Computed values

Q: What does r²SCAN+rVV10 give for a parallel bilayer of MgCl2 on H-MoTe2 in AbA BcA stacking (stacking sequence read from the bottom up, capital letters denote anions, lattice-matched by strain) (remark: not checked against measurements)?
A: The interlayer spacing d (between the facing atomic planes) is 3.460 Å, the electrostatic potential difference (vacuum above minus vacuum below) is 162.4 mV, the in-plane rigid-layer mode frequency is 16.7 cm^-1, the interlayer breathing mode frequency in the rigid-layer approximation is 33.8 cm^-1 and the net electron gain of the top layer from the bottom layer is -3.51 ×10¹² cm⁻².

Task: estimate the LDA result for a bilayer of α-In2Se3 (fourfold side up) on α-In2Se3 (fourfold side down) in AbBcA BcAaB stacking (stacking sequence read from the bottom up, capital letters denote anions) (remark: not checked against measurements).
Answer: interlayer spacing d (between the facing atomic planes) 2.677 Å, in-plane rigid-layer mode frequency 16.5 cm^-1 and interlayer breathing mode frequency in the rigid-layer approximation 22.7 cm^-1

Q: What does optB86b-vdW give for a rhombohedral-stacked MoS2 bilayer in the AbA BcB configuration (biaxial strain ε = +2%, site order: bottom to top, uppercase = anion) (remark: not checked against measurements; sensitive to the choice of valence shells)?
A: The interlayer spacing d (between the facing atomic planes) is 3.006 Å.

Q: What does LDA give for a bilayer of MoSSe (S-Mo-Se from the bottom) in AbA BcB stacking (stacking sequence read from the bottom up, capital letters denote anions) (remark: not checked against measurements)?
A: The interlayer spacing d (between the facing atomic planes) is 2.928 Å, the electrostatic potential difference (vacuum above minus vacuum below) is 1229.9 mV, the in-plane rigid-layer mode frequency is 24.2 cm^-1 and the interlayer breathing mode frequency in the rigid-layer approximation is 34.3 cm^-1.